Computed values

| formula | case | theory | remark | result |
|---|---|---|---|---|
| β-Si3N4(0001) with 6.0 NH2 and 6.0 NH per nm², after 4.0 exchanges per nm² of NH2 for F | one impact of a neutral 50 eV Ar atom, incident along the normal, on a line that passes 1.43 Å from F 0.2 Å below the top and 1.64 Å from H 0.8 Å below the top, slab at 0 K, depths below the host's highest atom, negative above it | r2SCAN molecular dynamics | one trajectory, not a mean | projectile KE after 33.7 fs 6.17 eV; projectile KE after 74.9 fs 1.97 eV; projectile KE after 164.5 fs 0.44 eV; projectile KE after 238.1 fs 0.92 eV; projectile KE after 312.4 fs 1.92 eV |
| InGaZnO4 (amorphous, quench rate = 3 K/ps) | O atom (bonded to 1 In, 2 Ga and 1 Zn; 3.14 Å from the defect) at an O vacancy (charge +2; the missing O was bonded to 1 In and 1 Ga; nearest metals In at 2.3 Å, Zn at 2.9 Å, Ga at 3.1 Å, In at 3.2 Å and In at 3.3 Å) | HSE06 on r2SCAN geometries | such values missed their lab check; a learned potential made the glass; includes a lasting rearrangement of the glass | ¹⁷O quadrupolar coupling constant C_Q 3.08 MHz |
| Si at the coincidence interface of Cu(111) with Ti(0001) | one solute atom per 0.66 nm², matched at 4:3 surface cells, rotated by 30°, Ti strained by -0.6% and -0.6% | RPBE | not checked against measurements; an idealized interface, with no sites tried inside the Ti | segregation energy at the most stable site, relative to a substitutional site in bulk Cu (negative = favorable segregation) -0.36 eV |
| N on Ge's site near the interface of GeO2 on Ge(001) | 4.0 Å into the Ge from interface 1 | HSE06 | one site in one model; one charge is only metastable; this method missed its lab check | ε(+1/0) − E_VBM, Ge -0.38 eV |
| protonolysis reaction WF6(g) + HBr(g) → WBrF5(g) + HF(g) | - | ωB97X-D3(BJ) | - | length of the reacting W–F bond in the first reactant 1.84 Å; Mayer bond order of the reacting W-F bond in the first reactant 1.09; Hirshfeld charge of W in the first reactant 0.99 e; length of the reacting H–Br bond in the second reactant 1.42 Å; Mayer bond order in reactant 2 of the H–Br bond involved in the reaction 0.99 |
| bilayer of H-WSTe (S-W-Te from the bottom) in AbA CaC stacking | site order: bottom to top, uppercase = anion | HSE06-D3(BJ) on r2SCAN+rVV10 geometries | not checked against measurements | Δφ (electrostatic potential in vacuum, above minus below) 2923.4 mV |
| Ni substituting for Cu at the (112)[1-10] symmetric tilt grain boundary in θ-CuAl2 | 1.21 solute atoms per nm² | RPBE | not checked against measurements; may include another fault beside the boundary; a lower structure may exist | segregation energy relative to the equivalent site in bulk CuAl2 (negative if bound), most stable site -0.27 eV |
| bare TiN(100) | surface Ti atom (bonded to 5 N, and to Cl of the adsorbate; 0.1 Å below the adsorbate-free surface's top heavy atom; one of 3 alike) beside the adsorbed product of the step ZrCl4 → ZrCl3* + Cl*, coverage 0.86 per nm² | r2SCAN+rVV10 | the product may have lower forms | minimum Ti–N bond length 2.05 Å; length of the longest titanium–nitrogen bond 2.21 Å; length of the Ti-Cl bond to the adsorbed species 2.69 Å |